SrIrZnCd [Cm] / r2SCAN+rVV10 / density of states within about 0.4 eV of the Fermi level 0.474 states/eV per atom / energy of mixing from SrIrZn2 and SrIrCd2 in the R3m structure 66.04 meV/atom
Sc4HfZrIn2 [I4/mmm] / hybrid DFT (HSE06) / density of states within about 0.4 eV of the Fermi level 0.714 states/eV per atom / shear modulus (Hill average) 48.15 GPa / Young's modulus (Hill average) 119.6 GPa / highest zone-centre vibration of the computed cell 242.3 cm⁻¹ / energy of mixing from Sc2ZrIn and Sc2HfIn in the P4/mmm structure 0.239 meV/atom / Poisson's ratio (Hill average) 0.242
Zr$_{2}$PSe$_{2}$ [C2/m] / DFT-LDA / density of states within about 0.4 eV of the Fermi level 0.337 states/eV per atom
Ir$_{2}$CuMg [Cmm2] / DFT (PBEsol) (remark: doubtful: it relaxed to a cell whose proportions differ from the given one's by over 8%) / density of states within about 0.4 eV of the Fermi level 0.735 states/eV per atom / highest zone-centre vibration of the computed cell 340.4 cm⁻¹
Ca$_{2}$Co$_{4}$B$_{4}$ON [Cmmm], -2.4% uniaxial strain along [100] / r2SCAN+rVV10 / density of states within about 0.4 eV of the Fermi level 0.475 states/eV per atom / energy relative to the unstrained cell 6.467 meV/atom / uniaxial stress, positive in tension -8.841 GPa
HfIn2 [P4/mmm] / BEEF-vdW / density of states within about 0.4 eV of the Fermi level 0.722 states/eV per atom
Sc$_{3}$CoPd$_{2}$Ag$_{3}$Zn$_{3}$ [Imm2] / r2SCAN+rVV10 / density of states within about 0.4 eV of the Fermi level 0.499 states/eV per atom / spin polarisation near the Fermi level 0.74 % / largest spin moment on one atom 1.675 μB
Sr$_{2}$Pd$_{2}$Au$_{2}$Si$_{3}$Ge [C2] / r2SCAN+SOC / density of states within about 0.4 eV of the Fermi level 0.416 states/eV per atom / energy of mixing from SrPdAuSi2 and SrPdAuGe2 in the I-4m2 structure -2.857 meV/atom
Y$_{3}$AlN [Pm-3m] / r2SCAN+rVV10 / density of states within about 0.4 eV of the Fermi level 0.376 states/eV per atom
NiW$_{3}$B$_{4}$ [Cm] / DFT (PBEsol) / density of states within about 0.4 eV of the Fermi level 0.383 states/eV per atom / shear modulus (Hill average) 130.8 GPa / Young's modulus (Hill average) 343.7 GPa / highest zone-centre vibration of the computed cell 761.8 cm⁻¹ / Poisson's ratio (Hill average) 0.314 / longitudinal speed of sound in a polycrystal 5.931 km/s
TiPdGe [P-62m] / DFT-LDA / density of states within about 0.4 eV of the Fermi level 0.638 states/eV per atom
Ga$_{2}$Al$_{5}$As$_{5}$Bi$_{2}$ [R3m] / DFT (PBEsol) / density of states within about 0.4 eV of the Fermi level 0.105 states/eV per atom / shear modulus (Hill average) 29.62 GPa / Young's modulus (Hill average) 76.24 GPa / elastic constant C11 104.3 GPa / elastic constant C12 41.37 GPa / elastic constant C13 33.21 GPa
HfZrTi$_{8}$Mn$_{2}$ [P-1] / r2SCAN+rVV10 / density of states within about 0.4 eV of the Fermi level 0.854 states/eV per atom
TiMo$_{3}$Si$_{2}$C$_{6}$ [P3m1], -1.5% uniaxial strain along [0001] / DFT-LDA / density of states within about 0.4 eV of the Fermi level 0.443 states/eV per atom
Ta$_{10}$MoW [C2/m], -1.5% biaxial strain in the (001) plane / DFT-LDA / density of states within about 0.4 eV of the Fermi level 1.097 states/eV per atom
dititanium carbide (Ti$_{2}$C) [Pbcn] / WC / density of states within about 0.4 eV of the Fermi level 0.799 states/eV per atom
HfTiP [P4/nmm] / GAM / density of states within about 0.4 eV of the Fermi level 0.524 states/eV per atom
LaPtSn [P-6m2] / LAK / density of states within about 0.4 eV of the Fermi level 0.493 states/eV per atom
Ti$_{3}$W$_{3}$Ge$_{2}$Si [P-62m] / WC / density of states within about 0.4 eV of the Fermi level 0.750 states/eV per atom
Pd$_{4}$ZnCuAl$_{2}$ [Cmmm] / AM05 / density of states within about 0.4 eV of the Fermi level 0.311 states/eV per atom / energy of mixing from Pd2CuAl and Pd2ZnAl in the I4/mmm structure 1.986 meV/atom
Lu$_{3}$ScB$_{8}$ [P6/mmm], +2% biaxial strain in the (11-20) plane / DFT (r2SCAN) / density of states within about 0.4 eV of the Fermi level 0.271 states/eV per atom / energy relative to the unstrained cell 12.43 meV/atom / mean in-plane stress, positive in tension 8.752 GPa
HfTa$_{2}$Nb$_{3}$C$_{6}$ [P4/mmm] / optPBE-vdW / density of states within about 0.4 eV of the Fermi level 0.350 states/eV per atom
Fe3S4 [Fd-3m] / DFT-LDA (remark: doubtful) / density of states within about 0.4 eV of the Fermi level 1.021 states/eV per atom / spin polarisation near the Fermi level -32.42 % / largest spin moment on one atom 1.122 μB
Y$_{5}$Ta$_{2}$O$_{12}$ [C2/m] / r2SCAN+D3(BJ)-ATM (remark: doubtful: a missing or small moment may come from starting with too little spin, or none) / density of states within about 0.4 eV of the Fermi level 0.066 states/eV per atom
SrCa3Mg6Ga2 [R3m] / MS-PBEl / density of states within about 0.4 eV of the Fermi level 0.607 states/eV per atom
MnZnGe [I4/mmm] / AM05 / density of states within about 0.4 eV of the Fermi level 0.484 states/eV per atom / spin polarisation near the Fermi level -25.67 % / largest spin moment on one atom 2.280 μB
MnPSe$_{4}$ [P-1] / rVV10 / density of states within about 0.4 eV of the Fermi level 0.351 states/eV per atom / spin polarisation near the Fermi level -12.67 % / highest zone-centre vibration of the computed cell 337.4 cm⁻¹ / largest spin moment on one atom 2.581 μB
Sc$_{6}$BiSb$_{3}$Te$_{2}$ [C2] / hybrid DFT (HSE06) / density of states within about 0.4 eV of the Fermi level 0.351 states/eV per atom / energy of mixing from Sc3Sb2Te and Sc3Bi2Te in the Immm structure 0.016 meV/atom
Hf2Ti3ZrN6 [P-3m1] / r2SCAN+rVV10 / density of states within about 0.4 eV of the Fermi level 0.380 states/eV per atom
RhPtO$_{2}$ [R-3m] / hybrid DFT (HSE06) / density of states within about 0.4 eV of the Fermi level 0.073 states/eV per atom / highest zone-centre vibration of the computed cell 726.3 cm⁻¹
Ca$_{3}$SeSi$_{2}$C [Cmmm] / hybrid DFT (HSE06) / density of states within about 0.4 eV of the Fermi level 0.133 states/eV per atom / highest zone-centre vibration of the computed cell 1061 cm⁻¹
Mg$_{2}$LaCuP$_{3}$ [P6$_{3}$/mmc] / WC / density of states within about 0.4 eV of the Fermi level 0.386 states/eV per atom